{"compound": "In4PSb3", "space_group": "R3m", "system": "-1.5% uniaxial strain along [0001]", "method": "DFT (PBEsol)", "volume [A^3/atom]": 32}
{"compound": "GeHfIrMn", "space_group": "F4̄3m", "method": "DFT (PBEsol)", "K0 [GPa]": 225}
{"compound": "La4PdPt3Si4", "space_group": "C2", "method": "r2SCAN meta-GGA", "electronic density of states near the Fermi level (within about 0.4 eV) [states/eV per atom]": 0.605}
{"compound": "WRu", "space_group": "Imma", "method": "RPA@r²SCAN", "E_f [eV per atom]": 0.3}
{"compound": "BiCsInK", "space_group": "R3m", "method": "HSE06 hybrid DFT", "conduction-band effective mass [mₑ]": 0.42}
{"compound": "YPd", "space_group": "Pm-3m", "method": "r2SCAN meta-GGA", "volume [A^3/atom]": 21}
{"compound": "Ge₂SeSnTe₂", "space_group": "Cm", "method": "DFT-LDA", "computed minimum direct band gap [eV]": 0.428}
{"compound": "BaCu₂S₂", "space_group": "I4/mmm", "system": "+1.5% uniaxial strain along [110]", "method": "PET-MAD-S 1.6 (machine-learned potential)", "energy relative to the unstrained structure [meV atom⁻¹]": 0.966, "uniaxial stress (tension positive) [GPa]": 1.043}